rhombohedral Ga<sub>6</sub>AlAs<sub>6</sub>Sb in #160; r²SCAN; ΔE<sub>f</sub>: -0.4 eV atom⁻¹
VOCl, 2D form; PBEsol; workfunction: 5.2 eV
hexagonal CaIn<sub>2</sub> in #194, biaxially strained by +4.5% in the (11-20) plane, cell otherwise fixed; PET-OMat-S (machine-learned potential); E<sub>strained</sub> − E<sub>unstrained</sub>: 26.58 meV per atom; ⟨σ<sub>∥</sub>⟩ (tension positive): 3.065 GPa
orthorhombic CdZnSnO<sub>4</sub> in #51; r²SCAN; CBM effective mass: 0.20 m_e